Simulation summary

According to rev-vdW-DF2, the reaction Cu(hfac)(cod)* → Cu(CF3C(O)CC(CF3)O)(cod)* + H* on Cu(111) (cod: 1,5-cyclooctadiene, hfac: hexafluoroacetylacetonate) (remark: this method missed its lab check; only an estimate, as no saddle converged) has an activation energy from the adsorbed reactant of 1.16 eV and a transition-state energy relative to the gas-phase reactant of 0.14 eV.

According to LAK on r2SCAN geometries, a Zn atom (bonded to 4 O; 2.12 Å from the defect) at an O vacancy (charge +2; the missing O was bonded to 4 Zn; nearest metals Zn at 2.1 Å, Zn at 2.4 Å, Zn at 2.5 Å, Zn at 2.9 Å and Ga at 3.0 Å) in amorphous gallium zinc oxide with an atomic Ga:Zn ratio of 1:2 (remark: such values missed their lab check; a learned potential made the glass; includes a lasting rearrangement of the glass; the sign means little, as η is near 1) has a C_Q (e²qQ/h) of ⁶⁷Zn of 23.2 MHz.

At the rev-vdW-DF2 level, single Hf atom on free-standing monolayer 1H-TaS2 with a single Ta vacancy (transition state for permeation through the layer) shows a d_⊥ from the sheet mid-plane of 2.26 Å, an electrons lost by Hf according to Bader charge analysis of 1.91 e, a site-projected moment of Hf (Hirshfeld scheme) of 0.00 μB, a net magnetic moment (spin) of 0 μB, a shortest Hf-S distance of 2.33 Å and an energy penalty for distorting the sheet of 1.29 eV.

At the a collision-limit estimate on ωB97M-V//PBE0-D3(BJ) with Lindemann falloff level, the gas-phase reaction SiH3OCH(CH2N(CH3)2)(CH3) → SiH3OCH(CH2NCH3)(CH3) + CH3 (remark: not checked against measurements) shows a log10 of an upper bound on the rate constant in s⁻¹ at 300 °C, in 100 Pa of N2 of -10.1.

At the HSE06 on r2SCAN geometries level, an O atom (bonded to 1 In and 2 Ga at 1.83 to 2.14 Å) in a-InGaZnO4 (cooling rate 3 K/ps) (defect-free, melt-quenched sample 7) (remark: such values missed their lab check; a learned potential made the glass) shows a ¹⁷O quadrupole coupling constant (C_Q) of 5.80 MHz.

At the ωB97X-D3(BJ) level, gaseous SiEtCl2 (name: dichloro(ethyl)silicon) shows a Hirshfeld charge on Si of 0.29 e, a Hirshfeld (stockholder) charge of the coordinated ethyl group of -0.05 e, a partial charge per Cl atom (Hirshfeld) of -0.12 e, a Hirshfeld atomic spin population of silicon of 0.69, a Hirshfeld spin population on the ethyl ligand of 0.12 and a Hirshfeld spin population per Cl atom of 0.10.

At the GGA-PBEsol level, Ga-doped wurtzite Al0.67Sc0.33N with Ga on 16.7% of cation sites ((0001)-oriented film at -1% biaxial strain, single Al24Sc16Ga8N48 special quasirandom structure) (remark: not checked against measurements) shows a piezoelectrically stiffened longitudinal sound velocity along the c axis of 8.18 km/s.

At the HSE level, a platinum interstitial in zirconium dioxide (ZrO2) (P4_2/nmc) (remark: a lower state may be missing; spin-orbit coupling matters here, and is left out; less sure for a partly filled d or f shell; the host's gap may be too narrow; this method missed its lab check) shows a transition level ε(4+/2+) measured from the VBM of 2.59 eV, a transition level ε(4+/2+) measured down from the CBM of 3.15 eV, a transition level ε(2+/0) measured from the VBM of 3.53 eV and a transition level ε(2+/0) measured down from the CBM of 2.21 eV.

According to r2SCAN+rVV10, cation–anion co-doped tetragonal HfO2 (P42/nmc) with Sc on 3.12% of cation sites and F on 1.56% of anion sites (fully relaxed Hf31ScO63F supercell, one special quasi-random structure) has an effective coordination number (ECN) of Sc of 6.1, an average bond length of Sc of 2.118 Å, an effective coordination number (ECN) of Hf of 6.6, an average bond length of Hf of 2.138 Å, an effective coordination number (ECN) of O of 3.3 and an average bond length of O of 2.137 Å.

At the ωB97M-V//ωB97X-D3(BJ) level, the gas-phase electron-impact dissociative ionization Si2H5 + e⁻ → H⁺ + SiH3SiH + 2e⁻ (remark: not checked against measurements) shows a reaction threshold energy from thermochemistry at 0 K of 16.36 eV.

At the GGA-PBEsol level, Cu at the Σ7 (321)[-111] symmetric tilt grain boundary in fcc Rh (one solute atom per 0.81 nm²) (remark: the same calculation in r2SCAN missed its lab check) shows a segregation energy at the most stable site, relative to a substitutional site in bulk Rh (negative = favorable segregation) of -0.26 eV.

At the r2SCAN+rVV10 level, a neutral C atom on Si's site in clean Si(001)-2×1, strained by −1.5% in its plane (computational cell spanning 2.29 nm^2) shows a Hirshfeld charge of the C atom (in the top atomic layer) of -0.32 e, a Hirshfeld charge of the C atom (in the second atomic layer) of -0.28 e, a Hirshfeld charge of the C atom (in the third atomic layer (between the dimer rows)) of -0.26 e, a Hirshfeld charge of the C atom (in the third atomic layer (under a dimer row)) of -0.28 e, a Hirshfeld charge of the C atom (in the fourth atomic layer (between the dimer rows)) of -0.26 e and a Hirshfeld charge of the C atom (in the fourth atomic layer (under a dimer row)) of -0.28 e.